DFT results

- AgInCuSn (space group No. 6): PET-MAD-S 1.6 (machine-learned potential) softest optical mode frequency at q = 0 (negative if unstable) 44.88 cm^-1
- BaMgS2 (space group No. 166): MACE-MPA-0 (machine-learned potential) softest optical mode frequency at q = 0 (negative if unstable) 103.9 cm^-1
- SrCaAsI (space group No. 25): r²SCAN softest optical mode frequency at q = 0 (negative if unstable) 37.07 cm^-1
- LaZn2 (space group P6/mmm): PET-OMat-S (machine-learned potential) softest optical mode frequency at q = 0 (negative if unstable) 111.9 cm^-1
- CdPdAl2 (space group No. 225): revPBE softest optical mode frequency at q = 0 (negative if unstable) 52.85 cm^-1
- TiTaCo3Al3 (space group No. 166): MACE-MPA-0 (machine-learned potential) softest optical mode frequency at q = 0 (negative if unstable) -66.98 cm^-1
- Zr4CAs4 (space group No. 139): GGA-PBEsol softest optical mode frequency at q = 0 (negative if unstable) -70.19 cm^-1
- ZrTiN2 (space group P4/mmm), +1.5% uniaxial strain along [001]: GGA-PBE softest optical mode frequency at q = 0 (negative if unstable) 214.3 cm^-1
- CuFeZr2O6 (space group No. 146): rigid-ion Morse (force field) softest optical mode frequency at q = 0 (negative if unstable) 78.61 cm^-1
- β-tin nitride (space group No. 176): MACE-MPA-0 (machine-learned potential) softest optical mode frequency at q = 0 (negative if unstable) -47.48 cm^-1
- Cd2GaTaBi4 (space group No. 25): GGA-PBEsol softest optical mode frequency at q = 0 (negative if unstable) 11.34 cm^-1
- CsSn2AsBr2 (space group P-6m2): r²SCAN softest optical mode frequency at q = 0 (negative if unstable) 36.77 cm^-1
- TaAl3 (space group Cmmm): GGA-PBEsol softest optical mode frequency at q = 0 (negative if unstable) 60.96 cm^-1
- Nb2TiRe (space group No. 10): MACE-MPA-0 (machine-learned potential) softest optical mode frequency at q = 0 (negative if unstable) 140.7 cm^-1
- Cs4BiTaCl12 (space group No. 164): PET-MAD-S 1.6+D3(BJ) (machine-learned potential) softest optical mode frequency at q = 0 (negative if unstable) 22.41 cm^-1
- K2Au2Zr2PN3 (space group Fmm2): PET-OMAD-S (machine-learned potential) softest optical mode frequency at q = 0 (negative if unstable) -89.06 cm^-1